{"formula": "CaYRhGe2", "sg": "No. 12", "xc": "r2SCAN meta-GGA", "colour CIELAB (L*)": 72, "colour CIELAB (a*)": 2, "colour CIELAB (b*)": -1, "colour CIELAB (C*)": 3}
{"formula": "BaNiCr2O8", "sg": "No. 148", "xc": "r2SCAN+U", "effective density of valence states at 300 K [per cm³]": 6.5e+20, "distance to the next valence band of its spin [eV]": 0.04, "distance to the valence top of the other spin [eV]": 0.39}
{"formula": "body-centered cubic K", "xc": "r2SCAN meta-GGA", "bulk modulus [GPa]": 4, "measured": "bulk modulus = 3.1 GPa (293 K)"}
{"formula": "Cs4PbO3", "sg": "No. 4", "xc": "r2SCAN+rVV10", "electrons per atom (filled shells, O 2p)": 5.2, "band centre from the valence band top (filled shells, O 2p) [eV]": -1.20}
{"formula": "BaScPuO6", "sg": "No. 163", "xc": "r2SCAN+U", "mean Bader charge (Ba) [e]": 1.70, "mean Bader charge (Sc) [e]": 2.08, "mean Bader charge (Pu) [e]": 2.74, "mean Bader charge (O) [e]": -1.09}
{"formula": "CsCl-type LaZn", "xc": "r2SCAN meta-GGA", "absorption of a small sphere in water (400 to 700 nm) [μm²/μm³]": 20, "absorption of a small sphere in water (700 to 1350 nm) [μm²/μm³]": 4.9}
{"formula": "Y2PtAl3", "sg": "No. 166", "xc": "r2SCAN meta-GGA", "reflectance (450 nm) [%]": 48, "reflectance (550 nm) [%]": 57, "reflectance (633 nm) [%]": 61, "reflectance (650 nm) [%]": 62}
{"formula": "C8H10Cl3PTi", "sg": "No. 2", "xc": "r2SCAN+rVV10", "electron density of states mass [m_e]": 16, "effective density of conduction states at 300 K [per cm³]": 1.6e+21, "distance to the next conduction band [eV]": 0.00, "hole mass [m_e]": 3.6, "hole density of states mass [m_e]": 5.6, "effective density of valence states at 300 K [per cm³]": 3.3e+20}
{"formula": "Ba2MgAu3Sn4", "sg": "No. 115", "xc": "r2SCAN meta-GGA", "plasma frequency [eV]": 4.15, "rms Fermi velocity [×10⁵ m/s]": 7.14, "resistivity times mean free path [×10⁻¹⁶ Ω m²]": 21.3, "lowest plasma frequency [eV]": 2.91, "highest plasma frequency [eV]": 4.65, "resistivity times mean free path along best axis [×10⁻¹⁶ Ω m²]": 16.9}
{"formula": "C12H8AgN2O4", "sg": "No. 14", "xc": "r2SCAN+rVV10", "mean electron mass [electron masses]": 31.00}
{"formula": "VCu5Zn4", "sg": "No. 123", "xc": "r2SCAN meta-GGA", "largest spin moment within a sphere [μB]": 1.72}
{"formula": "Sc3Cu4Zn2", "sg": "No. 12", "xc": "r2SCAN meta-GGA", "unscreened plasma energy of free electrons [eV]": 3.93, "least unscreened plasma energy over polarisations [eV]": 3.14, "lowest plasmon [eV]": 13.05, "plasmonic quality −ε1/ε2 at 633 nm": 0.87, "sunlight absorbed by an opaque piece [%]": 33, "daylight through a 10 nm film [%]": 38}
{"formula": "W2AlB", "sg": "P63/mmc", "xc": "r2SCAN meta-GGA", "remark": "metallic, and in good metals electrons carry most of the heat", "bulk over shear modulus": 1.78, "longitudinal sound speed [km/s]": 5.55, "transverse sound speed [km/s]": 3.14, "mean sound speed [km/s]": 3.50, "Debye temperature [K]": 436, "minimum lattice thermal conductivity [W/(m K)]": 1.2}
{"formula": "NaAcOsO6", "sg": "No. 149", "xc": "HSE06 hybrid DFT", "calculated least direct gap [eV]": 2.21, "calculated band gap with spin-orbit coupling [eV]": 2.09, "calculated least direct gap with spin-orbit coupling [eV]": 2.11}
{"formula": "h-YFeO3", "sg": "No. 185", "xc": "r2SCAN+U", "mean electron mass [electron masses]": 6.50}
{"formula": "Zr2Si2TeSe", "sg": "No. 99", "xc": "r2SCAN meta-GGA", "elastic constant (C11) [GPa]": 210, "elastic constant (C12) [GPa]": 41.5, "elastic constant (C13) [GPa]": 28.7, "elastic constant (C33) [GPa]": 32.8, "elastic constant (C44) [GPa]": 40.0, "elastic constant (C66) [GPa]": 91.4}
{"formula": "MgRh4Zn2Ga", "sg": "No. 123", "xc": "r2SCAN meta-GGA", "plasma frequency [eV]": 6.15, "rms Fermi velocity [×10⁵ m/s]": 7.22, "resistivity times mean free path [×10⁻¹⁶ Ω m²]": 9.80, "lowest plasma frequency [eV]": 5.98, "highest plasma frequency [eV]": 6.24, "resistivity times mean free path along best axis [×10⁻¹⁶ Ω m²]": 9.45}
{"formula": "K2EuF6", "sg": "No. 71", "xc": "r2SCAN meta-GGA", "electrons per atom (filled shells, F 2p)": 5.6, "band centre from the valence band top (filled shells, F 2p) [eV]": -1.33}
{"formula": "La2IrTe", "sg": "No. 166", "xc": "r2SCAN+rVV10", "remark": "metallic, and in good metals electrons carry most of the heat", "bulk over shear modulus": 2.27, "longitudinal sound speed [km/s]": 3.67, "transverse sound speed [km/s]": 1.93, "mean sound speed [km/s]": 2.16, "Debye temperature [K]": 207, "minimum lattice thermal conductivity [W/(m K)]": 0.44}
{"formula": "Ge2AsTe6", "sg": "No. 15", "xc": "HSE06 hybrid DFT", "calculated band gap with spin-orbit coupling [eV]": 0.00}
{"formula": "TlNp6O18", "sg": "P1", "xc": "r2SCAN+U", "magnetisation [T]": 0.026}
{"formula": "RaLaBr4", "sg": "C2/c", "xc": "r2SCAN+rVV10", "wavelength (dip in reflectance) [nm]": 420, "reflectance (dip in reflectance) [%]": 8}
{"formula": "MgGe2VO6", "sg": "No. 14", "xc": "r2SCAN+U", "electrons per atom (filled shells, O 2p)": 5.1, "band centre from the valence band top (filled shells, O 2p) [eV]": -5.71}
{"formula": "V6O11", "sg": "Cmcm", "xc": "r2SCAN+U", "electrons per atom (filled shells, V 3d)": 3.0, "band centre from the Fermi level (filled shells, V 3d) [eV]": -3.70, "electrons per atom (filled shells, O 2p)": 4.9, "band centre from the Fermi level (filled shells, O 2p) [eV]": -4.66}
{"formula": "YAsO4", "sg": "No. 14", "xc": "r2SCAN shifted to the HSE06 gap", "onset of direct absorption at 1 per μm [eV]": 6.45, "calculated onset above band gap [eV]": 0.32, "onset of direct absorption at 10 per μm [eV]": 6.98, "direct absorption at 589 nm [per μm]": 0.00, "efficiency of an ideal solar cell 0.5 μm thick by direct absorption [%]": 0.0}
{"formula": "BaMgPtZn2", "sg": "Imm2", "xc": "r2SCAN meta-GGA", "energy of formation [eV per atom]": -0.47}
{"formula": "C9H22ClNO6", "sg": "No. 2", "xc": "r2SCAN+rVV10", "electrons per atom (filled shells, C 2p)": 2.8, "band centre from the valence band top (filled shells, C 2p) [eV]": -4.91, "electrons per atom (filled shells, H 1s)": 0.6, "band centre from the valence band top (filled shells, H 1s) [eV]": -5.24, "electrons per atom (filled shells, O 2p)": 4.8, "band centre from the valence band top (filled shells, O 2p) [eV]": -3.31}
{"formula": "LaPd8P2", "sg": "No. 12", "xc": "r2SCAN meta-GGA", "permittivity at 633 nm (ε1)": -5.4, "permittivity at 633 nm (ε2)": 20}
{"formula": "LiAlB2O5", "sg": "C2/c", "xc": "r2SCAN meta-GGA", "distance to the next valence band [eV]": 0.00}
{"formula": "SbPCl4F6", "sg": "No. 85", "xc": "r2SCAN + spin-orbit coupling", "valence spin splitting [meV]": 0.00, "valence spin splitting coefficient α [eV Å]": 0.00, "conduction spin splitting [meV]": 0.00, "conduction spin splitting coefficient α [eV Å]": 0.00}
{"formula": "BaPbAl4O8", "sg": "No. 44", "xc": "r2SCAN meta-GGA", "hole mass (along a) [m_e]": 5.5, "hole mass (along b) [m_e]": 5.6, "hole mass (along c) [m_e]": 6.5}
{"formula": "C14H13NO4", "sg": "No. 7", "xc": "r2SCAN+rVV10", "energy above hull [meV/atom]": 203, "cohesive energy [eV/atom]": 5.09, "density [g/cm³]": 1.48}